Simulation summary

orthorhombic LaRuZn2 (space group Cmcm, #63) by r2SCAN+rVV10 => magnetic moment 0.0 μB/atom
orthorhombic Li2GeIrO6 (space group Pnn2, #34) by HSE06 hybrid DFT => magnetic moment 0.0 μB/atom
rhombohedral Mg4V7Tc5O24 (space group R3, #146) by r2SCAN meta-GGA => magnetic moment 0.0 μB/atom
rhombohedral Cu12GeV4S16 (space group R3m, #160) by r2SCAN meta-GGA (remark: the magnetic order is undecided) => magnetic moment 0.1 μB/atom
orthorhombic Mn2VSbTe2 (space group Cmcm, #63) by r2SCAN+rVV10 => magnetic moment 0.0 μB/atom
orthorhombic Ba2CuZrN3 (space group Pmma, #51) by r2SCAN meta-GGA => magnetic moment 0.0 μB/atom
cubic KSbO3 (potassium metaantimonate) (space group Fd-3m, #227) by r2SCAN meta-GGA => magnetic moment 0.0 μB/atom
orthorhombic NbV2O6 (space group Cmcm, #63) by r2SCAN+U (remark: the magnetic order is undecided) => magnetic moment 0.0 μB/atom
trigonal Pt3AlO2 (space group P-3m1, #164) by r2SCAN meta-GGA => magnetic moment 0.0 μB/atom
orthorhombic CuNbO2(CO3) (space group Pccn, #56) by r2SCAN meta-GGA => magnetic moment 0.0 μB/atom
Fr5BiH2 (space group Cmmm) by r2SCAN+rVV10 => magnetic moment 0.0 μB/atom
monoclinic ZnZrTe3 (space group Pc, #7) by r2SCAN+rVV10 => magnetic moment 0.0 μB/atom